Calculated properties

amorphous In-Ga-Zn oxide (In:Ga:Zn = 1:4:1), O atom (bonded to 1 In, 1 Ga and 1 Zn at 1.82 to 2.14 Å), defect-free, quenched sample 8 by HSE06 on r²SCAN geometries (remark: such values missed their lab check; a learned potential made the glass) => ¹⁷O C_Q 5.58 MHz
amorphous indium-gallium oxide (1:5 In:Ga), O atom (bonded to 3 Ga; 2.69 Å from the defect) at an O vacancy holding two H (charge 0; as two H on metals; the missing O was bonded to 1 In and 2 Ga; nearest metals Ga at 2.0 Å, In at 2.0 Å, Ga at 2.4 Å, Ga at 3.0 Å and Ga at 3.2 Å) by HSE06 on r²SCAN geometries (remark: such values missed their lab check; a learned potential made the glass) => ¹⁷O C_Q 5.77 MHz
amorphous In-Zn oxide (In:Zn = 1:5), O atom (bonded to 1 In and 3 Zn; 2.81 Å from the defect) at interstitial H (charge -1; as H on metal; nearest metals Zn at 1.6 Å, Zn at 1.8 Å, Zn at 2.2 Å, Zn at 3.3 Å and Zn at 3.3 Å) by HSE06 on r²SCAN geometries (remark: such values missed their lab check; a learned potential made the glass; usually not the lowest form at this charge; includes a lasting rearrangement of the glass) => ¹⁷O C_Q -1.69 MHz
amorphous In-Ga-Zn-O (In:Ga:Zn = 2:3:1), O atom (bonded to 2 Ga; to 1 In and 2 Ga without the defect; 2.96 Å from the defect) at interstitial H (charge -1; as a hydroxyl; nearest metals Ga at 2.5 Å, In at 2.7 Å, Ga at 2.9 Å, In at 2.9 Å and Ga at 3.1 Å) by LAK on r²SCAN geometries (remark: such values missed their lab check; a learned potential made the glass; metals trap two of the electrons, and in HSE06 such forms are almost never as stable as charge +1) => ¹⁷O C_Q 4.43 MHz
amorphous In-Ga-Zn-O (In:Ga:Zn = 3:1:1), O atom (bonded to 2 In and 1 Ga; 2.94 Å from the defect) at an O vacancy holding one H (charge -1; as H on metal; the missing O was bonded to 3 In and 1 Ga; nearest metals Ga at 1.6 Å, In at 1.8 Å, In at 2.3 Å, In at 2.7 Å and In at 3.4 Å) by r2SCAN (remark: such values missed their lab check; a learned potential made the glass; metals trap two of the electrons, and in HSE06 such forms are almost never as stable as charge +1) => ¹⁷O C_Q 5.63 MHz, η (EFG) 0.76
amorphous Ga2O3, O atom (bonded to 3 Ga; 2.82 Å from the defect) at an O vacancy with one H 2.4 Å away (charge -1; as H on metal; the missing O was bonded to 4 Ga; the metals nearest to the vacant site are Ga at 1.2 Å, Ga at 1.5 Å, Ga at 3.2 Å, Ga at 3.4 Å and Ga at 3.4 Å) by r2SCAN (remark: such values missed their lab check; a learned potential made the glass; metals trap two of the electrons) => ¹⁷O C_Q 5.66 MHz, η (EFG) 0.28
amorphous indium-gallium oxide (2:1 In:Ga), O atom (bonded to 2 In and 1 Ga at 1.90 to 2.11 Å), melt-quench model no. 6, without defects by HSE06 on r²SCAN geometries (remark: such values missed their lab check; a learned potential made the glass) => ¹⁷O C_Q 4.18 MHz
amorphous In-Ga-Zn-O (In:Ga:Zn = 2:1:2), O atom (bonded to 2 In, 1 Ga and 1 Zn; 3.19 Å from the defect) at an O vacancy holding one H (charge +1; as H on metal; the missing O was bonded to 1 In, 1 Ga and 1 Zn; nearest metals Ga at 1.9 Å, Zn at 2.2 Å, Zn at 2.7 Å, In at 3.0 Å and Ga at 3.7 Å) by r2SCAN (remark: such values missed their lab check; a learned potential made the glass) => ¹⁷O C_Q -2.34 MHz, η (EFG) 0.69